Computed values

[r2SCAN meta-GGA] GeC (P-6m2): density of states within about 0.2 eV of the Fermi energy = 0.356 states/eV per atom, mean Fermi velocity ⟨vF⟩ = 10.48 10⁵ m/s, relative total energy (Pm phase taken as zero) = 877.7 meV atom⁻¹
[DFT-LDA] V₃S₄Se₂ (P3̄m1, No. 164) (remark: doubtful): density of states within about 0.2 eV of the Fermi energy = 0.758 states/eV per atom
[DFT-LDA] ordered Ta₀.₆Nb₀.₄C (C2/m, No. 12): density of states within about 0.2 eV of the Fermi energy = 0.324 states/eV per atom
[optB86b-vdW] rock-salt TiN (Fm-3m): density of states within about 0.2 eV of the Fermi energy = 0.425 states/eV per atom, mean Fermi velocity ⟨vF⟩ = 6.973 10⁵ m/s